Computed values

formula & symmetry & system & method & remark & result \\
\hline
tetragonal rutile SnO$_2$ & - & F dopant on an O site complexed with a N dopant on an O site (FO–NO), charge +1, spin 1/2, about C2v symmetry, nucleus: N with 3 Sn at 2.09 to 2.15 Å, part of the defect and with the most spin & DD-PBE0 on HSE06 geometries & - & isotropic ¹⁴N hyperfine coupling a 32.1 MHz; axial ¹⁴N hyperfine coupling b (A∥ = a + 2b) 41.8 MHz; quadrupole coupling eQVzz/h of ¹⁴N 4.02 MHz; net spin on the atom (in its Voronoi cell) 0.937 electrons \\
first transition state in the aqueous cleavage of the Si-O bond of Si(CH3)2-O in the ring Si(CH3)2O(SiH2O) (a cluster model of a low-k organosilicate) by F⁻ & - & 3 further explicit waters, etchant at 1 mol/L, associative path; at this point: Si-F forms & B3LYP-D4/C-PCM & - & Si-O distance (bond to the leaving group) 1.744 Å; magnitude of the imaginary frequency 77 cm-1; Si-F distance (forming bond) 2.705 Å; angle between the forming bond and the bond to the leaving group 163 degrees \\
monoclinic HfO$_2$ & P2$_1$/c & Sr dopant on a Hf site complexed with a W dopant on a Hf site (SrHf–WHf), charge -2, spin 1, about C1 symmetry, nucleus: O with 2 Hf at 2.04 to 2.09 Å and 1 W at 2.08 Å, 2.08 Å from the atom with the most spin & HSE06 hybrid DFT & - & isotropic ¹⁷O hyperfine coupling a 2.67 MHz; axial ¹⁷O hyperfine coupling b (A∥ = a + 2b) -2.47 MHz; quadrupole coupling eQVzz/h of ¹⁷O -3.00 MHz; field-gradient asymmetry η 0.50; net spin on the atom (in its Voronoi cell) 0.076 electrons; net s spin on the atom (in its PAW sphere) -0.001 electrons \\
a 5-atom Zn cluster on a free monolayer of MoS2, with one top S in 16 missing & - & lowest form found, unreacted with the surface & DFT (PBEsol) & the same calculation in r2SCAN+rVV10 missed its lab check & energy per atom relative to the bulk metal 0.68 eV; binding energy per atom against free atoms (positive if bound) 0.90 eV \\
hexagonal GaN & - & As dopant on a N site complexed with a Ge dopant on a Ga site (AsN–GeGa), charge +1, atom: N with 1 Ge at 1.88 Å and 3 Ga at 1.96 to 2.00 Å, 1.9 Å from the defect & HSE06 ΔSCF on r2SCAN geometries & such values missed their lab check & core-level N 1s binding-energy shift (relative to the perfect crystal) 0.89 eV \\
an N dangling bond (backed by two Si and one Ga) with Se in place of the N near the interface of Si3N4 on the polar faces of Al0.25Ga0.75N & - & 1.3 Å into the amorphous Si3N4 from interface 1, the metal face, (0001), of Al0.25Ga0.75N against Si3N4 & HSE06 hybrid DFT & one site in one model; this method missed its lab check & isotropic Se-77 hyperfine coupling of the atom with the most spin (charge state +1) 858.6 MHz \\
a-SiO$_2$ terminated by OH at an areal density of 4.1 nm⁻² & - & band of the bend of OH bonded to Si (mixed with the Si-O stretch of OH bonded to Si; the lower in wavenumber of 2 such; one mode per cell) at the reacting site after the step O-H* + O-Hf(OH)3* → (O)2Hf(OH)2* + H2O (earlier: HfCl4 binds at O-H and loses Cl as HCl, then H2O replaces the grafted group's Cl with OH, releasing HCl (three times)), simulation cell of 1.5 nm² & DFT (PBEsol) & not checked against measurements; one small patch, and a learned potential made the glass; the product may have lower forms; rough, from few k-points & infrared intensity (per cell, summed over both in-plane directions) 1100 km/mol \\
In atom inserted into amorphous Zn$_2$SiO$_4$ & - & q = +3, average of the lowest-energy sites of the cells & r2SCAN meta-GGA & a learned potential made the glass & Bader charge of In 2.05 e; net spin moment 0.0 μB \\
gaseous HfCl3(OAc) & - & name: (acetato)trichlorohafnium & binary-encounter-Bethe (BEB) theory on G0W0 levels//ωB97X-D3(BJ) & not checked against measurements & electron-impact ionization rate coefficient (Maxwellian electrons, kT = 2 eV) 3e-16 m³/s; electron-impact ionization rate coefficient (Maxwellian electrons, kT = 3 eV) 3.1e-15 m³/s; electron-impact ionization rate coefficient (Maxwellian electrons, kT = 5 eV) 2.4e-14 m³/s; electron-impact ionization rate coefficient (Maxwellian electrons, kT = 10 eV) 1.4e-13 m³/s \\
In-Ga-Zn oxide (amorphous, 3:1:1 metal atomic ratio) & - & In atom (with a share of the trapped electrons; neighbours O at 2.08, 2.11 and 2.14 Å; nearest metal In at 2.76 Å; 1.56 Å from the defect) at an O vacancy with one H 3.6 Å away (charge -1; as H on metal; the missing O was bonded to 2 In and 1 Zn; the metals nearest to the vacant site are In at 1.6 Å, In at 2.1 Å, In at 2.2 Å, Zn at 2.6 Å and Zn at 3.1 Å) & r2SCAN ΔSCF & not checked against measurements; a learned potential made the glass; it may ionize in a larger cell; metals trap two of the electrons, and in HSE06 such forms are almost never as stable as charge +1; without the cell's charged background, about 0.2 eV higher per unit of positive charge & core-level In 3d binding-energy shift (relative to its element's mean in the defect-free film) -0.60 eV \\
antiparallel 2L CdCl$_2$ at the AbC AcB → AbC BaC sliding midpoint & - & registry given bottom first, anions in caps & optB86b-vdW & not checked against measurements & energy relative to AbC AcB stacking 13.87 meV per unit cell; interlayer spacing between the facing atomic planes 3.074 Å \\
the reaction SiH3Cl* → SiH3* + Cl* on Si-terminated tetragonal MoSi2(112) precovered with 6.5 Br per nm² & - & 1.24 nm² cell & rev-vdW-DF2 & not checked against measurements; the surface itself rearranges; the layer rearranges into a higher form than its reference, and a lower one may exist; the layer has a lower arrangement that the search missed & reaction energy (each species adsorbed separately) 0.16 eV \\